β-phase ZrF4(-111), reaction Zr* + F* + C2H6(g) → Zr(C2H5)* + HF(g) at a top Zr atom (originally bonded to 6 F), surface unit cell of 1.80 nm² by RPBE//r²SCAN+rVV10 (remark: not checked against measurements) -> reaction energy of ligand uptake 2.63 eV
amorphous indium gallium zinc oxide with an atomic ratio of In:Ga:Zn = 1:3:2, Zn atom (with a share of the trapped electrons; neighbours O at 1.95, 2.08 and 2.08 Å; nearest metal Ga at 2.38 Å; 2.48 Å from the defect) at interstitial H (charge -1; as a hydroxyl; nearest metals Zn at 2.4 Å, Zn at 2.5 Å, Ga at 2.5 Å, Zn at 2.8 Å and In at 3.1 Å) by DFT-r2SCAN (remark: not checked against measurements; a learned potential made the glass; metals trap two of the electrons, and in HSE06 such forms are almost never as stable as charge +1; includes a lasting rearrangement of the glass; without the cell's charged background, about 0.2 eV higher per unit of positive charge; with the core hole its sign may differ) -> Zn 1s binding energy shift without final-state effects, relative to the Zn average in the defect-free film 0.81 eV, initial-state ΔBE(Zn 1s) vs. the same atom without the defect 0.44 eV
substitutional B at a site 4.5 Å below the Ti(0001) surface by RPBE on rescaled rev-vdW-DF2 geometries (remark: the same calculation in rev-vdW-DF2 missed its lab check on pure metals; magnetic, but relaxed without spin) -> E_subst for B replacing Ti, with μ(B) = E(BH3, gas) − (3/2)E(H2, gas) and μ(Ti) = E(solid Ti) per atom -0.14 eV
amorphous indium gallium zinc oxide with an atomic ratio of In:Ga:Zn = 3:2:1, O atom (bonded to 1 In and 2 Ga at 1.86 to 2.07 Å), pristine, quenched model 2 by LAK on r²SCAN geometries (remark: such values missed their lab check; a learned potential made the glass) -> oxygen-17 quadrupolar coupling C_Q 5.92 MHz
bare (0001) face of beta-Si3N4, surface Si atom (bonded to 3 N, and to O of the adsorbate; 1.6 Å below the adsorbate-free surface's top heavy atom) beside adsorbed atomic O, areal coverage of 0.67 per square nanometer by PBEsol ΔSCF on r²SCAN+rVV10 geometries (remark: its lab check passed, but had no case like this; the surface is metastable, as it has a lower form; a bond of the surface opens) -> Si 2p3/2 binding energy (referenced to the vacuum level of the adsorbate-free surface, calibrated to one measured line) 107.37 eV, binding energy offset of the silicon 2p3/2 photoemission peak from the substrate's own peak 0.64 eV
reaction InClBr(g) + e⁻ → InBr⁻(g) + Cl(g) by r²SCAN-D4//ωB97X-D3(BJ) (remark: not checked against measurements) -> thermochemical threshold E_th(0 K) 1.46 eV
low-density a-InGaZnO4 (ρ = 4.75 g/cm³), O atom (neighbours In at 2.09 Å (which has 5 O), In at 2.14 Å (5 O), In at 2.22 Å (5 O), In at 2.32 Å (5 O); 2.66 Å from the defect) at an O vacancy (charge +2; the missing O was bonded to 3 In; nearest metals In at 2.3 Å, In at 2.5 Å, In at 2.7 Å, Ga at 3.2 Å and Ga at 3.6 Å) by LAK with a full core hole on r²SCAN geometries (remark: such values missed their lab check; a learned potential made the glass) -> chemical shift of the O K absorption edge onset vs. the same atom with the defect absent -0.20 eV, ΔE_centroid (O K-edge XAS, relative to the same atom without the defect) -0.27 eV
SiMe2(NMe2)2 adsorbed on a free monolayer of h-BN, non-dissociative adsorption, θ = 0.74 nm⁻² by r²SCAN+rVV10 -> adsorbate charge state from Bader charge analysis (net charge, electron gain negative) 0.00 e, adsorption-induced vacuum level shift -0.10 eV
F_O in amorphous Ga-Zn oxide (Ga:Zn = 2:1), +1 charge state, F as fluoride coordinated to two Ga atoms at 1.84 and 2.02 Å by DFT-r2SCAN (remark: a learned potential made the glass) -> highest harmonic vibrational frequency of the defect atoms (host fixed) 495 cm^-1, Bader charge on that F atom -0.79 e
gas-phase dissociative ionization e⁻ + iPrOH → CH3CH(CH2)OH + H⁺ + 2 e⁻, parent molecule: isopropanol by r²SCAN-D4//ωB97X-D3(BJ) -> thermochemical threshold E_th(0 K) 17.71 eV
gas-phase dissociation Rh(MeCp) → Rh + MeCp by CCSD(T)//ωB97X-D3(BJ) (remark: not checked against measurements; a ground state's spin is unsure; an atom's spin-orbit lowering may be too small) -> BDE(0 K) 3.24 eV
B-tantalum pentoxide (C2/c, no. 15), Nb at the Ta position by DFT-r2SCAN -> number of unpaired electrons (q = 0) 0.0, number of unpaired electrons (q = -1) 1, on-site magnetic moment of Nb in the -1 charge state, integrated over the PAW sphere 0.44 Bohr magnetons